Simulation summary

crystal  symmetry  system  functional  remark  result
2H-AlN  -  Na atom occupying an Al lattice site (Na_Al), charge 0, spin 1, about Cs symmetry, nucleus: Al with 4 N at 1.87 to 1.88 Å, 1.88 Å from the atom with the most spin, mean of 2 alike  hybrid DFT (HSE06)  -  quadrupole coupling eQVzz/h of ²⁷Al 3.90 MHz; field-gradient asymmetry η 0.74; net spin on the atom (in its Voronoi cell) -0.003 electrons; net s spin on the atom (in its PAW sphere) -0.003 electrons; net p spin on the atom (in its PAW sphere) -0.006 electrons; net d spin on the atom (in its PAW sphere) 0.004 electrons
theta-Al2O3  C2/m  Hf on Al's site next to interstitial H, charge +1, spin 1/2, on the Al site with 6 O at a mean 1.93 Å, about Cs symmetry, nucleus: Al with 6 O at 1.88 to 2.00 Å, 4.75 Å from the atom with the most spin  PBEsol on HSE06 geometries  this charge is never the stable one  quadrupole coupling eQVzz/h of ²⁷Al 3.47 MHz; net spin on the atom (in its Voronoi cell) 0.006 electrons